DFT results

compound & functional & Al Hirshfeld charge (first product) [e] & length of the newly formed F–H bond in the second product [angstrom] & MBO of the newly formed F–H bond in product 2 & Hirshfeld (stockholder) charge on the second product's F atom [e] \\
\hline
F + AlH(CH$_{3}$)$_{2}$ → HF + Al(CH$_{3}$)$_{2}$ (abstraction, gas phase) & ωB97X-D3(BJ) & 0.37 & 0.93 & 0.97 & -0.22 \\